According to r²SCAN+U, Eu2YbWO6 (C2/m) has a net magnetization of 1.40 μB per atom.
According to DFT-HSE06, Cs3KCo2Br8 (P-3m1) has a largest magnitude of the magnetisation integrated over one Co-centred atomic sphere of 2.60 μB.